{"formula": "O-site F dopant in a-InGaZnO4", "case": "at an O site originally bonded to Ga at 1.86 Å, Ga at 1.90 Å, Zn at 2.06 Å, In at 2.29 Å", "xc": "HISS", "remark": "a learned potential made the glass; not checked against measurements; one site in one model; the ion has left its site, so it's more like an interstitial near a neutral vacancy", "transition level below conduction band (+1/-1) [eV]": -0.42}
{"formula": "disilicon dinitride oxide", "sg": "#36", "case": "platinum at the silicon position (Pt_Si)", "xc": "DFT-HSE06", "highest stable charge [e]": 1, "lowest stable charge [e]": -4}
{"formula": "bare monoclinic HfO2(-111)", "case": "surface O atom (bonded to 2 Hf, and to Cl of the adsorbate; 0.1 Å above the adsorbate-free surface's top heavy atom) beside reacted Cl2 (split into Cl (on O) and Cl (on Hf)), coverage 0.76 per nm²", "xc": "r²SCAN+rVV10", "remark": "other products may be lower", "shortest bond length O-Hf [Å]": 2.24, "longest bond length O-Hf [Å]": 2.25, "bond length O-Cl (to the adsorbate) [Å]": 1.68}
{"formula": "amorphous In-Ga-Zn oxide (In:Ga:Zn = 3:1:2)", "case": "O atom (bonded to 2 In and 2 Zn; 3.37 Å from the defect) (the lower in shift of 2 such) at an O vacancy holding one H (charge +1; as H on metal; the missing O was bonded to 3 In; nearest metals In at 2.1 Å, In at 2.2 Å, In at 2.6 Å, Zn at 3.3 Å and Zn at 3.5 Å)", "xc": "DFT-r2SCAN", "remark": "not checked against measurements; a learned potential made the glass; without the cell's charged background, about 0.2 eV higher per unit of positive charge; with the core hole its sign may differ", "initial-state O 1s binding-energy shift (relative to its element's mean in the defect-free film) [eV]": -0.12, "initial-state O 1s binding-energy shift (relative to the same atom without the defect) [eV]": -0.05}
{"formula": "one Al atom on free-standing monolayer 1H-MoS2 with Nb in place of one Mo", "xc": "RPBE on r²SCAN+rVV10 geometries", "remark": "not checked against measurements", "barrier to pass through the sheet from where it lands [eV]": 5.21}
{"formula": "CaF2", "sg": "Fm-3m", "case": "interstitial W", "xc": "DFT-HSE06", "remark": "a lower state may be missing; the guest may have taken a host atom's site; a further charge may be stable; the carriers may be the host's own; a charge may not be stable; this method missed its lab check", "highest stable charge [e]": 5}
{"formula": "polar Pca2₁ ZrO2 with cation-site fractions of 6.25% Sr and 6.25% Mo", "case": "stress-free, one quasi-random Zr28Sr2Mo2O64 cell", "xc": "DFT-PBEsol", "remark": "not checked against measurements; uncertain, as one strain is very soft", "Hill bulk modulus [GPa]": 172, "Hill shear modulus [GPa]": 87}
{"formula": "the reaction RuO(C2H5)F3* → RuO(C2H4)F3* + H* on Ru(0001)", "xc": "harmonic transition-state theory on RPBE//rev-vdW-DF2", "log10 of the forward rate constant in s⁻¹ (200 °C)": 3.2, "log10 of the forward rate constant in s⁻¹ (300 °C)": 4.8, "log10 of the forward rate constant in s⁻¹ (400 °C)": 6.0, "log10 of the backward rate constant in s⁻¹ (300 °C, per site at unit coverages)": 4.9}
{"formula": "CH3NC(CH2)NCH2 adsorbate on Si-terminated RhSi(011) with the MnP structure (lattice axes b < a < c)", "xc": "optB88-vdW//rev-vdW-DF2", "remark": "the same calculation in rev-vdW-DF2 missed its lab check", "formation energy (against CH4(g), NH3(g) and H2(g)) [eV]": 4.26}
{"formula": "interstitial Ag in amorphous SiO2", "case": "charge +1, mean over cells", "xc": "PBEsol on r²SCAN geometries", "remark": "the same calculation in r2SCAN missed its lab check; a learned potential made the glass", "barrier to migrate 10 Å from its lowest site [eV]": 0.50}
{"formula": "Mo(110), with half a layer of O in threefold hollows (2×1)", "case": "C atom (bonded to O, and to 2 Mo of the surface) of intact adsorbed CO, coverage 0.89 per nm²", "xc": "r²SCAN on r²SCAN+rVV10 geometries", "Bader charge of C (ground state) [e]": 0.68, "Bader charge of C (with the core hole, counting its charge) [e]": 0.01, "adsorbate's gain of Bader electrons with the core hole (which overstates the charge transfer)": 1.11}
{"formula": "bare Cu(110)", "case": "inhibitor layer of aniline (bound by aniline → C6H6N* + ½ H2), 1.08 nm² cell", "xc": "rev-vdW-DF2//r²SCAN+rVV10", "remark": "r2SCAN+rVV10 missed its lab check on layers' densities and losses", "reaction energy per added molecule (from 0 to 0.9 per nm²) [eV]": -0.94, "reaction energy per added molecule (from 0.9 to 1.9 per nm²) [eV]": -0.66, "reaction energy per added molecule (from 1.9 to 2.8 per nm²) [eV]": -0.93, "reaction energy per added molecule (from 2.8 to 3.7 per nm²) [eV]": -0.91, "reaction energy per added molecule (from 3.7 to 4.6 per nm²) [eV]": 0.04}
{"formula": "antipolar o-HfO2 (Pbca) containing 6.25% La and 6.25% Al on a cation basis plus compensating V_O on 3.12% of the O sublattice", "case": "stress-free, one quasi-random Hf28La2Al2O62 cell", "xc": "DFT-r2SCAN", "remark": "not checked against measurements; the polar phase is strongly distorted", "energy relative to the polar Pca21 phase [meV per formula unit]": -3.7}
{"formula": "gas-phase reaction Ni(acac)2 + H2 → NiH(acac) + Hacac", "case": "acac: acetylacetonato", "xc": "transition-state theory on ωB97M-V//PBE0-D3(BJ)", "remark": "not checked against measurements; the saddle lies below the separated products; unsure, as CCSD(T) disagrees; spin-contaminated; a ground state's spin is unsure; the products need a change of spin; oxidative addition wasn't searched", "log10 of the rate per molecule in s⁻¹ under 100 Pa of the co-reactant (200 °C)": -9.7, "log10 of the rate per molecule in s⁻¹ under 100 Pa of the co-reactant (300 °C)": -7.2, "log10 of the rate per molecule in s⁻¹ under 100 Pa of the co-reactant (400 °C)": -5.4}
{"formula": "amorphous SiO2 film surface with an areal OH density of 4.1/nm²", "case": "MoCl5 adsorbed on a full inhibitor layer of acetic acid (bound by AcOH + OH* → C2H3O2* + H2O; 3.4 per nm²), less one molecule per cell,, 1.45 nm² cell", "xc": "transition-state theory on HSE06-D3(BJ)//r²SCAN+rVV10", "remark": "not checked against measurements; one patch of a glass that a learned potential made; the slab has a lower form; with estimated vibrations", "Arrhenius activation energy of molecular desorption (400 °C) [eV]": 1.09, "log10 of the rate constant of molecular desorption in s⁻¹ (250 °C)": 7.2, "log10 of the rate constant of molecular desorption in s⁻¹ (400 °C)": 9.6, "log10 of the rate constant of molecular desorption in s⁻¹ (550 °C)": 11.1}
{"formula": "O penetration TS at Mo3Si(110) (Si-terminated)", "case": "the most weakly bound atom of an adsorbed layer of 4.4 O atoms/nm² (3 per cell), with the others left on the surface, between its most stable site up to 2.15 Å deep and that 2.15 to 4.3 Å deep", "xc": "rev-vdW-DF2", "height of O above the clean surface's top atoms [Å]": -4.17, "distance from O to the nearest Si [Å]": 1.69, "distance from O to the nearest Mo [Å]": 2.03, "distance from O to the nearest other O of the layer [Å]": 5.98, "Bader charge of O [e]": -1.44}
{"formula": "Lu-doped antipolar orthorhombic Pbca HfO2 with 12.5% Lu on the cation sites and 3.12% charge-compensating O vacancies on the O sites", "case": "stress-free, one quasi-random Hf28Lu4O62 cell", "xc": "DFT-r2SCAN", "remark": "not checked against measurements", "shortest edge of the pseudocubic cell [Å]": 5.043, "middle edge of the pseudocubic cell [Å]": 5.111, "longest edge of the pseudocubic cell [Å]": 5.243}
{"formula": "wurtzite AlN with 8.33% Zn and 8.33% Ti on the cation sublattice", "case": "stress-free, one quasi-random Al40Zn4Ti4N48 cell", "xc": "DFT-PBEsol", "remark": "the same calculation in r2SCAN+rVV10 missed its lab check", "optical permittivity perpendicular to c": 5.12, "optical permittivity along c": 5.60}
{"formula": "TiO2:Bi,Ta (rutile, 1 Bi_Ti + 1 Ta_Ti in 8 f.u.)", "case": "lowest arrangement found, stress-free, space group Cm, the ideal rutile cell's axes a ≤ b", "xc": "PBEsol on r²SCAN+rVV10 geometries", "remark": "this method missed its lab check", "optical permittivity along a": 6.63, "optical permittivity along b": 6.63, "optical permittivity along c": 7.85}
{"formula": "gallium arsenide", "case": "vacancy-mediated silicon diffusion on the gallium sublattice, path: the lowest for long-range travel, charge -2", "xc": "DFT-PBEsol", "remark": "the same calculation in r2SCAN missed its lab check", "lowest principal value of the saddle's elastic dipole less the ground state's orientation average (positive if it expands the crystal) [eV]": -3.8, "middle principal value of the saddle's elastic dipole less the ground state's orientation average (positive if it expands the crystal) [eV]": -1.8, "highest principal value of the saddle's elastic dipole less the ground state's orientation average (positive if it expands the crystal) [eV]": 4.4}
{"formula": "(010)-oriented 180° domain boundary in polar orthorhombic Hf0.5Zr0.5O2, space group Pca2_1", "case": "with the tetragonal pattern reversed and the polar layers in register, which is locally Pbca, cations ordered in planes that alternate along c, at -1% biaxial strain across the polar axis", "xc": "DFT-r2SCAN", "remark": "not checked against measurements", "wall energy [mJ/m²]": -40.4, "barrier for the whole wall to move one step (with oxygen staying in its cation tetrahedron) [mJ/m²]": 485.9, "change in polarization across the wall (with oxygen staying in its cation tetrahedron) [μC/cm²]": 110.7}
{"formula": "Hf(HN(CH3)2)(NH)/HfN(100) (Hf/N-terminated)", "xc": "rev-vdW-DF2", "remark": "the program warned about an electronic state", "net Bader charge on the adsorbate [e]": -0.08, "work function change on adsorption (one adsorbate per 1.03 nm²) [eV]": -0.80, "highest harmonic wavenumber of the adsorbate [cm-1]": 3440}
{"formula": "gas-phase ion-pair formation e⁻ + CoMe2 → CoMe⁺ + CH3⁻ + e⁻", "xc": "PBE0-D3(BJ)//ωB97X-D3(BJ)", "remark": "not checked against measurements", "thermochemical threshold energy at 0 K [eV]": 9.65}
{"formula": "the aqueous oxidation of the Ge-H bond of Ge(SiH3)2F-H (a cluster model of SiGe) by H2O2", "case": "3 further explicit waters, etchant at 1 mol/L, multistep oxidation", "xc": "PBE0-D3(BJ)/SMD//B3LYP-D4", "remark": "this method missed its lab check; the change with temperature is unreliable; ωB97M-V's barriers for Ge and SiGe are far above those from measured etch rates", "log10 of the Eyring rate per bond in s⁻¹ (80 °C, 1 mol/L of etchant)": -7.6}
{"formula": "a 6-atom Mo cluster on Ir(111)", "case": "unreacted with the surface", "xc": "DFT-PBEsol", "remark": "the same calculation in r2SCAN+rVV10 missed its lab check", "energy of the heaped or upright form less the flat-lying form [eV]": 0.82}
{"formula": "hydrogen ion (proton) bound to O at the 180° ferroelectric domain wall on (100) in polar orthorhombic (Pca2₁) ZrO2", "case": "with the tetragonal pattern reversed and the polar layers in register, charge +1, defect at (0.25, 0.75, 0.25) of the non-polar parent's cell, 3-fold O site, one defect per 51 Å² of wall", "xc": "r²SCAN+rVV10", "shortest bond of H (at its best place at the wall) [Å]": 0.97, "Bader charge of H (at its best place at the wall) [e]": 0.57, "shortest bond of H (in its preferred domain) [Å]": 0.97, "Bader charge of H (in its preferred domain) [e]": 0.57}
{"formula": "adsorbate-free Co (0001) facet", "case": "C atom (in C2H5; bonded to 3 H and C) of reacted GaEt3 (split into C4H10Ga (on Co) and C2H5 (on Co)), coverage 1.19 per nm²", "xc": "RPBE ΔSCF on r²SCAN+rVV10 geometries", "remark": "not checked against measurements; other products may be lower", "core-level C 1s binding-energy shift (relative to C bonded to 3 H and C in gaseous GaEt3, after adding the adsorbate-free surface's work function) [eV]": -1.05}
{"formula": "Ge (Fd-3m) with Ga on 0.781% of the Ge sites (3.4×10²⁰ cm⁻³)", "case": "periodic array of neutral dopants, at the undoped r2SCAN lattice, no spin-orbit coupling, conduction band edge taken at L", "xc": "DFT-r2SCAN", "remark": "not checked against measurements", "dopant scattering potential for holes (rms matrix element times cell volume, between states 0.48 Å⁻¹ apart and 0.28 eV from the band edge) [eV Å³]": 50}
{"formula": "Nb(110) with 0.8 Cl per nm² on its terrace", "case": "etch step *Nb + *Cl → NbCl(g) (the Nb is an adatom, and takes Cl from the terrace), 1.23 nm² cell", "xc": "RPBE//r²SCAN+rVV10", "remark": "not checked against measurements; its electronic state is in doubt; the saddle may be that of another motion", "activation barrier [eV]": 0.36, "reverse barrier (from an intermediate) [eV]": 0.20}
{"formula": "dissociative electron capture by gaseous HfHCl2 to give HfCl2 + H⁻", "xc": "CCSD(T)//ωB97X-D3(BJ)", "remark": "not checked against measurements; spin-contaminated", "thermochemical threshold energy at 0 K [eV]": 2.24}
{"formula": "reaction IrCl3(NH2)⁺(g) → IrCl2(NH2)(g) + Cl⁺(g)", "xc": "ωB97M-V//ωB97X-D3(BJ)", "remark": "not checked against measurements", "dissociation energy at 0 K [eV]": 6.27}
{"formula": "Cp adsorbed on Al/Ni-terminated NiAl(110) precovered with 0.6 Ni(Cp) per nm²", "case": "1.64 nm² cell", "xc": "RPBE//rev-vdW-DF2", "remark": "the same calculation in rev-vdW-DF2 missed its lab check on clean surfaces; the clean surface's cell may differ in width", "change in adsorption energy from the clean surface (positive if weaker) [eV]": 0.15}